Within DFT (PBEsol), Na5CuO2Te (P4/mmm) (+1.2% shear strain between [100] and [001]) is found to have a calculated band gap of 1.42 eV.
Ni₉TiZrY (#160) (under biaxial strain of +1% in the (0001) plane) was studied in HSE06 hybrid DFT, where its calculated band gap equals 0.00 eV.
Within DFT (PBEsol), MoWP₂Sb₂ (#8) (under biaxial strain of -2.4% in the (001) plane) is found to have a calculated band gap of 0.00 eV.
TiNaSe₄ (#14) ((010) plane strained biaxially by +3%, remaining dimensions unchanged) was studied in DSH, where its calculated band gap equals 2.20 eV.
Within HSE06 hybrid DFT, UFe4Si4 (I4/m) (remark: not the ground state) is found to have a calculated band gap of 0.00 eV.
ZnPo (zinc polonide) (#186) ((0001) plane strained biaxially by +3%, remaining dimensions unchanged) was studied in HSE06 hybrid DFT, where its calculated band gap equals 0.24 eV.
Within HISS, Cu₂Nb (#71) is found to have a calculated band gap of 0.00 eV.
VMnFe4 (F-43m) was studied in BEEF-vdW (remark: doubtful), where its calculated band gap equals 0.00 eV.
Within HSE12s+SOC, C₁₈H₄Cl₄As₄S₄ (#2) is found to have a calculated band gap of 1.43 eV.
Au₄V (#12) (under biaxial strain of +1% in the (100) plane) was studied in HSE06 hybrid DFT, where its calculated band gap equals 0.00 eV.
Within HSE06 hybrid DFT, Cr₂AsTe₆ (#162) is found to have a calculated band gap of 0.00 eV.
NaYSSe (R3m) (+3% shear strain between [0001] and [1-100]) was studied in HSE06 hybrid DFT, where its calculated band gap equals 2.88 eV.